Computed values

## ordered AlP<sub>0.4</sub>As<sub>0.6</sub> [No. 160], Pb<sub>Al</sub> center (site 3 of 5), 1 in 15
DFT (LDA) results
remark: doubtful
cell spin magnetic moment: 0.211 μB
max. atomic spin moment m<sub>s</sub>: 0.046 μB

## nitratine (nitrate of soda), v<sub>N</sub>[0] center, 40-atom cell
DFT (LDA) results
cell spin magnetic moment: 1 μB
max. atomic spin moment m<sub>s</sub>: 0.369 μB

## ordered Al<sub>0.5</sub>Ga<sub>0.5</sub>N [No. 8], H<sub>i</sub>[0] center, under -1% of biaxial strain in the (11-20) plane, 32-atom cell
AM05 results
cell spin magnetic moment: 0.968 μB
max. atomic spin moment m<sub>s</sub>: 0.345 μB

## HfGeO<sub>4</sub> (hafnium germanate) [No. 88], v<sub>Hf</sub>[0] center, 24-atom cell
r²SCAN+D3(BJ) results
cell spin magnetic moment: 4 μB
max. atomic spin moment m<sub>s</sub>: 0.721 μB

## HfSnS3Se [P3m1], Br substituting for S (site 2 of 3), 1 in 12
DFT (PBEsol) results
remark: doubtful
cell spin magnetic moment: 0.343 μB
max. atomic spin moment m<sub>s</sub>: 0.056 μB

## InGaS3 [Cm], Ti substituting for Ga, 16.7% Ti
revPBE results
cell spin magnetic moment: 1 μB
max. atomic spin moment m<sub>s</sub>: 0.825 μB

## MgI<sub>2</sub> (magnesium diiodide), v<sub>Mg</sub>[0] center in a sheet, 36-atom cell
DFT (r2SCAN) results
cell spin magnetic moment: 2 μB
max. atomic spin moment m<sub>s</sub>: 0.153 μB

## GeSe<sub>2</sub> (germanium(IV) selenide) [No. 122], P<sub>Se</sub> center, 1 in 16
DFT (PBE) results
cell spin magnetic moment: 1 μB
max. atomic spin moment m<sub>s</sub>: 0.274 μB

## AlSb (aluminium antimonide) [No. 156], v<sub>Al</sub>[0] center, under -0.75% of biaxial strain in the (0001) plane, 36-atom cell
DFT (LDA) results
remark: doubtful
cell spin magnetic moment: 0.002 μB
max. atomic spin moment m<sub>s</sub>: 0.000 μB

## ordered Hf<sub>0.25</sub>Zr<sub>0.75</sub>O<sub>2</sub> [No. 38], Nb<sub>Zr</sub> center (site 2 of 2), 1 in 6
LAK results
cell spin magnetic moment: 1 μB
max. atomic spin moment m<sub>s</sub>: 0.776 μB

## ordered Mg<sub>0.25</sub>Zn<sub>0.75</sub>O [No. 38], Fe<sub>Zn</sub> center (site 2 of 2), 1 in 12
DFT (PBE) results
cell spin magnetic moment: 4.074 μB
max. atomic spin moment m<sub>s</sub>: 3.567 μB

## Al<sub>4</sub>As<sub>2</sub>GaP<sub>3</sub> [No. 8], As<sub>i</sub>[0] center, 30-atom cell
PBEsol+D3(BJ) results
remark: doubtful
cell spin magnetic moment: 0.409 μB
max. atomic spin moment m<sub>s</sub>: 0.126 μB

## ordered Ga<sub>0.5</sub>Al<sub>1.5</sub>O<sub>3</sub> [No. 146], Sn<sub>Al</sub> center (site 1 of 3), 1 in 12
DFT (PBEsol) results
cell spin magnetic moment: 0.924 μB
max. atomic spin moment m<sub>s</sub>: 0.308 μB

## θ-aluminum(III) oxide, v<sub>Al</sub>[0] center (6-fold site), 30-atom cell
DFT (PBEsol) results
cell spin magnetic moment: 3 μB
max. atomic spin moment m<sub>s</sub>: 0.421 μB

## ordered Ge<sub>0.5</sub>Si<sub>2.5</sub>N<sub>4</sub> [No. 6], C<sub>N</sub> center (site 6 of 8), 1 in 24
DFT (r2SCAN) results
cell spin magnetic moment: 1 μB
max. atomic spin moment m<sub>s</sub>: 0.408 μB

## Ge<sub>3</sub>Si<sub>2</sub>Sn [No. 8], substitutional vanadium impurity at the Sn site, 1 in 5
DFT (PBEsol) results
cell spin magnetic moment: 1 μB
max. atomic spin moment m<sub>s</sub>: 1.133 μB

## ordered Sn<sub>0.2</sub>Si<sub>0.8</sub> [No. 8], Al<sub>Sn</sub> center (site 2 of 2), 1 in 6
DFT (r2SCAN) results
remark: doubtful
cell spin magnetic moment: 0.205 μB
max. atomic spin moment m<sub>s</sub>: 0.017 μB

## perovskite rubidium trifluoromanganate [No. 221], Cr<sub>Mn</sub> center, 1 in 8
PBE+U results
cell spin magnetic moment: 1 μB
max. atomic spin moment m<sub>s</sub>: 4.674 μB

## ordered Hf<sub>0.75</sub>Ti<sub>0.25</sub>Se<sub>2</sub> [No. 10], v<sub>Se</sub>[0] center (site 2 of 4), 24-atom cell
PBE+D3(BJ) results
remark: doubtful: the moment doesn't fit the electron count, so bands are partly filled on this k-mesh
cell spin magnetic moment: 1.416 μB
max. atomic spin moment m<sub>s</sub>: 0.202 μB

## 2H-moly disulfide, v<sub>Mo</sub>[0] center, 24-atom cell
vdW-DF-C09 results
remark: doubtful: the moment doesn't fit the electron count, so bands are partly filled on this k-mesh
cell spin magnetic moment: 1.862 μB
max. atomic spin moment m<sub>s</sub>: 0.256 μB

## Ga3AlN4 [Pm], Cd substituting for Ga (site 2 of 3), 1 in 12
DFT (LDA) results
remark: doubtful
cell spin magnetic moment: 0.006 μB
max. atomic spin moment m<sub>s</sub>: 0.001 μB

## half-Heusler BiLiMg, v<sub>Mg</sub>[0] center, 24-atom cell
DFT (PBEsol) results
remark: doubtful
cell spin magnetic moment: 0.218 μB
max. atomic spin moment m<sub>s</sub>: 0.016 μB

## Br<sub>3</sub>CsIK<sub>3</sub> [No. 221], v<sub>K</sub>[0] center, 32-atom cell
DFT (PBEsol) results
cell spin magnetic moment: 0.982 μB
max. atomic spin moment m<sub>s</sub>: 0.060 μB

## anti-CdCl2-type dicesium oxide, F<sub>O</sub> center, under +2% of biaxial strain in the (0001) plane, 14.3% F
DFT (LDA) results
remark: doubtful: it relaxed to a cell whose proportions differ from the given one's by over 8%
cell spin magnetic moment: 0.750 μB
max. atomic spin moment m<sub>s</sub>: 0.068 μB

## defect chalcopyrite cadmium selenogallate [No. 82], v<sub>Ga</sub>[0] center (site 1 of 2), 35-atom cell
PBEsol+D3 results
remark: doubtful
cell spin magnetic moment: 1 μB

## ordered Sc<sub>0.5</sub>Ga<sub>0.5</sub>N [No. 166], v<sub>Sc</sub>[0] center, 28-atom cell
DFT (PBE) results
remark: doubtful
cell spin magnetic moment: 0.249 μB
max. atomic spin moment m<sub>s</sub>: 0.027 μB

## Al<sub>2</sub>Ga<sub>3</sub>InP<sub>6</sub> [No. 115], Al<sub>P</sub>[0] center (site 1 of 3), 24-atom cell
DFT (PBEsol) results
remark: doubtful: the moment doesn't fit the electron count, so bands are partly filled on this k-mesh
cell spin magnetic moment: 0.500 μB
max. atomic spin moment m<sub>s</sub>: 0.046 μB

## C (carbon), N<sub>C</sub> center in a sheet, 1 in 32
SCC-DFTB+LJ (tight binding) results
remark: doubtful
cell spin magnetic moment: 0.350 μB
max. atomic spin moment m<sub>s</sub>: 0.037 μB

## C<sub>7</sub>GeSi<sub>6</sub>Sn<sub>2</sub> [No. 156], substitutional vanadium impurity at the Sn site (site 1 of 2), 16.7% V
DFT (PBE) results
remark: doubtful
cell spin magnetic moment: 0.000 μB
max. atomic spin moment m<sub>s</sub>: 0.000 μB
degree of spin polarisation around E<sub>F</sub>: 28.84 %

## MoO<sub>8</sub>V<sub>2</sub>, Hf<sub>V</sub> center (site 2 of 2) in a sheet, 1 in 6
DFT (PBE) results
cell spin magnetic moment: 1 μB
max. atomic spin moment m<sub>s</sub>: 0.708 μB

## BaSrTi2O6 [I4mm], neutral Ba vacancy, 40-atom cell
DFT (PBE) results
remark: doubtful: the moment doesn't fit the electron count, so bands are partly filled on this k-mesh
cell spin magnetic moment: 0.854 μB
max. atomic spin moment m<sub>s</sub>: 0.054 μB

## ordered Ga<sub>0.6</sub>Al<sub>0.4</sub>As [No. 8], v<sub>As</sub>[0] center (site 1 of 3), 30-atom cell
DFT (r2SCAN) results
remark: doubtful: the moment doesn't fit the electron count, so bands are partly filled on this k-mesh
cell spin magnetic moment: 0.778 μB
max. atomic spin moment m<sub>s</sub>: 0.086 μB